Computed values

| Formula | Space group | System | Functional | Remark | Result |
|---|---|---|---|---|---|
| Ti | P63/mmc | Cd on Ti's site at the top of the slip by 1/3[-12-10] on (10-10) | DFT-r2SCAN | this method probably overstates the magnetism | magnetic moment of Cd (on the site nearest the fault plane) 0.02 μB; magnetic moment of Cd (far from the fault) 0.00 μB |
| RuSi (ruthenium monosilicide) | Pm-3m, cubic | additional atom of cadmium, on a Si site, having kicked out the Si atom | DFT-r2SCAN | - | magnetic moment of Cd 0 μB; relaxation volume 30.7 Å³; shortest Cd-Ru distance 2.67 Å; shortest Cd-Si distance 2.71 Å |
| Hf (hafnium) | P63/mmc, hexagonal | substitutional cadmium dopant | DFT-r2SCAN | - | magnetic moment of Cd 0 μB; relaxation volume -2.3 Å³; shortest Cd-Hf distance 3.13 Å |
| TiSi2 (titanium disilicide) | Fddd, orthorhombic | diffusion of interstitial cadmium, axes labelled in order of increasing length, a to c | DFT-r2SCAN | - | magnetic moment of Cd (at the transition state) 0 μB; relaxation volume (at the transition state) 30.7 Å³; shortest Cd-Si distance (at the transition state) 2.35 Å; shortest Cd-Ti distance (at the transition state) 2.61 Å |
| ZrB2 (zirconium diboride) | P6/mmm, hexagonal | additional atom of cadmium, on a B site, having kicked out the B atom | DFT-r2SCAN | - | magnetic moment of Cd 0 μB; relaxation volume 30.3 Å³; shortest Cd-B distance 2.10 Å; shortest Cd-Zr distance 2.68 Å |